First-principles data

Formula	Space group	Theory	Result
Tm₂Au₂Sn	P4₂/mnm, No. 136	DFT (r2SCAN)	formation energy -0.93 eV atom⁻¹
ZnTiN2	Pna21	DFT (r2SCAN)	D_calc 4.90 g/cm3; formation energy ΔEcp relative to the most competing phases -57 meV per atom; E_coh per atom 4.99 eV atom⁻¹